Within DFT-HSE06, interstitial tungsten in ordered In₀.₇₅Al₀.₂₅As [P-43m] (an ordered alloy) (remark: a lower state may be missing; spin-orbit coupling matters here, and is left out; less sure for a partly filled d or f shell; this method missed its lab check) is found to have a (+3/+2) CTL above the VBM of 0.44 eV, a (+3/+2) CTL below the CBM of 0.60 eV, a (+2/+1) CTL above the VBM of 0.72 eV and a (+2/+1) CTL below the CBM of 0.32 eV.

Within scalar-relativistic r2SCAN, an isolated neutral Al–Sb atom pair (lowest electronic state found, classical scattering by the repulsive part of the potential, Al striking Sb at rest, by laboratory energy) (remark: not checked against measurements; the basis may hold a barely bound electron too tightly) is found to have an elastic stopping cross section at 3665 eV of 615 eV Å².

Within DD-PBE0, interstitial O in amorphous InGaZnO4 (cooled at 3 K/ps) (at a site where it rests at charge 0 as a peroxide ion, with O bonded to Ga at 1.92 Å, In at 2.22 Å, and O bonded to Ga at 1.94 Å, In at 2.14 Å) (remark: a learned potential made the glass; not checked against measurements, and a related check on crystals missed; one site in one model) is found to have a (0/-2) CTL below the CBM of 1.03 eV and a (0/-2) CTL above the VBM of 2.48 eV.

the gas-phase dissociative ionization e⁻ + Ir(acac)(C4H6) → Ir(C4H6) + acac⁺ (rearranged) + 2 e⁻ (acac: acetylacetonato, ligand: butadiene) was studied in ωB97M-V//ωB97X-D3(BJ) (remark: not checked against measurements), where its minimum energy thermochemically required for the reaction at 0 K equals 13.47 eV.

Within PBEsol ΔSCF on r2SCAN geometries, interstitial H in wurtzite AlN [P63mc] (charge -1, atom: Al with 1 H at 1.74 Å and 4 N at 1.91 to 1.98 Å, 1.7 Å from the defect) (remark: such values missed their lab check, which had only other elements) is found to have an Al 2p core-level shift (CLS) referenced to the ideal bulk crystal of -0.70 eV.

Within r2SCAN+rVV10//PBE0-D3(BJ), the gas-phase reaction Al(N(CH3)2)I2 → AlHI2 + CH3NCH2 (remark: the same calculation in ωB97M-V missed its lab check on main-group barriers; the saddle lies below the separated products) is found to have a one-step enthalpy of activation, 298 K of 147.8 kJ/mol.

Within DFT (LDA), tetragonal (P42/nmc) HfO₂ doped with 6.25 at.% Si (cation basis) (clamped to the polar phase's (001) plane at -1% biaxial strain, in its own lowest orientation, one quasi-random Hf30Si2O64 cell) (remark: not checked against measurements; the tetragonal cell is distorted, and is tetragonal only on average) is found to have a mean electronic dielectric constant of 5.05.

An O atom (bonded to 2 In and 2 Zn; to 2 In and 1 Zn without the defect; 2.41 Å from the defect) at interstitial H (charge -1; as a hydroxyl; nearest metals Zn at 2.5 Å, In at 2.5 Å, Zn at 2.6 Å, Zn at 2.6 Å and In at 2.7 Å) in amorphous oxide with a metal composition of In:Ga:Zn = 1:1:4 was studied in DFT-r2SCAN (remark: not checked against measurements; a learned potential made the glass; it may ionize in a larger cell; metals trap two of the electrons, and in HSE06 such forms are almost never as stable as charge +1; includes a lasting rearrangement of the glass; without the cell's charged background, about 0.2 eV higher per unit of positive charge; with the core hole its sign may differ), where its initial-state ΔBE(O 1s) vs. the O mean in the defect-free film equals -0.18 eV and its initial-state O 1s core-level binding energy shift relative to the same atom in the defect-free structure equals 0.55 eV.